Computed values

formula; symmetry; measured; theory; result
Ba2Ir3Ag; R-3m; -; r²SCAN; "crystallographic density Dx 12.47 g/cm^3; cohesion energy 4.84 eV/atom; Fermi-level density of states 0.39 per eV per atom"
CuSe; P-3m1, trigonal; CuSe (P63/mmc): density 5.99 g/cm³ (298 K), cohesive energy 603 kJ/mol (heats of formation); PBE; "crystallographic density Dx 5.51 g/cm^3; cohesion energy 3.16 eV/atom; Fermi-level density of states 0.80 per eV per atom"
LaCuC; C2/m; -; r²SCAN; "crystallographic density Dx 6.29 g/cm^3; cohesion energy 5.38 eV/atom; Fermi-level density of states 0.558 per eV per atom"
Zr9Ni8; Immm, orthorhombic; -; r²SCAN; "crystallographic density Dx 7.39 g/cm^3; decomposition energy (negative if stable) 30 meV per atom; cohesion energy 5.60 eV/atom; Fermi-level density of states 0.67 per eV per atom"